An In atom (bonded to 6 O at 2.15 to 2.28 Å) in a-InGaZnO4 (pristine structure from quench run 1) was studied in HSE06 on r2SCAN geometries (remark: such values missed their lab check, which had only other elements; a learned potential made the glass), where its ¹¹⁵In quadrupolar coupling constant C_Q equals -143 MHz.

An In atom (bonded to 6 O at 2.06 to 2.53 Å) in amorphous indium gallium zinc oxide with an atomic ratio of In:Ga:Zn = 2:1:1 (pristine structure from quench run 6) was studied in r2SCAN with semicore states (remark: such values missed their lab check, which had only other elements; a learned potential made the glass), where its ¹¹⁵In quadrupolar coupling constant C_Q equals -295 MHz.

An In atom (bonded to 4 O and 1 H; to 5 O without the defect; 1.96 Å from the defect) at an O vacancy holding one H (charge +1; as H on metal; the missing O was bonded to 3 In and 1 Zn; nearest metals In at 2.0 Å, In at 2.2 Å, Zn at 2.2 Å, In at 2.7 Å and In at 3.5 Å) in amorphous indium gallium zinc oxide with an atomic ratio of In:Ga:Zn = 5:1:3 was studied in HSE06 on r2SCAN geometries (remark: such values missed their lab check, which had only other elements; a learned potential made the glass; the sign means little, as η is near 1), where its ¹¹⁵In quadrupolar coupling constant C_Q equals -210 MHz.

Within r2SCAN with semicore states, an In atom (bonded to 5 O at 2.08 to 2.19 Å) in amorphous In-Ga-Zn oxide (In:Ga:Zn = 3:1:2) (defect-free, quenched sample 1) (remark: such values missed their lab check, which had only other elements; a learned potential made the glass) is found to have a ¹¹⁵In quadrupolar coupling constant C_Q of 318 MHz.

Within r²SCAN, an In atom (bonded to 6 O at 2.13 to 2.30 Å) in amorphous indium gallium zinc oxide with an atomic ratio of In:Ga:Zn = 4:2:3 (pristine structure from quench run 4) (remark: such values missed their lab check, which had only other elements; a learned potential made the glass) is found to have a ¹¹⁵In quadrupolar coupling constant C_Q of -187 MHz and a ηQ of 0.27.

An In atom (bonded to 5 O and 1 H; to 5 O without the defect; 2.00 Å from the defect) at an O vacancy holding one H (charge -1; as H on metal; the missing O was bonded to 2 In and 1 Zn; nearest metals Ga at 1.1 Å, Zn at 1.8 Å, Zn at 2.0 Å, In at 3.3 Å and Zn at 3.4 Å) in amorphous indium gallium zinc oxide with an atomic ratio of In:Ga:Zn = 3:1:1 was studied in LAK on r2SCAN geometries (remark: such values missed their lab check, which had only other elements; a learned potential made the glass; it may ionize in a larger cell; metals trap two of the electrons, and in HSE06 such forms are almost never as stable as charge +1; the sign means little, as η is near 1), where its ¹¹⁵In quadrupolar coupling constant C_Q equals -130 MHz.

Within r²SCAN, an In atom (bonded to 6 O; 2.89 Å from the defect) at an O vacancy holding two H (charge +2; as one H on metal and a hydroxyl; the missing O was bonded to 1 In and 2 Ga; nearest metals In at 1.8 Å, Ga at 1.8 Å, Ga at 2.7 Å, Ga at 2.9 Å and Ga at 3.5 Å) in amorphous indium-gallium oxide (3:1 In:Ga) (remark: such values missed their lab check, which had only other elements; a learned potential made the glass) is found to have a ¹¹⁵In quadrupolar coupling constant C_Q of -115 MHz and a ηQ of 0.76.

An In atom (bonded to 6 O at 2.11 to 2.29 Å) in amorphous indium gallium zinc oxide with an atomic ratio of In:Ga:Zn = 2:2:1 (pristine structure from quench run 7) was studied in r²SCAN (remark: such values missed their lab check, which had only other elements; a learned potential made the glass), where its ¹¹⁵In quadrupolar coupling constant C_Q equals -186 MHz and its ηQ equals 0.66.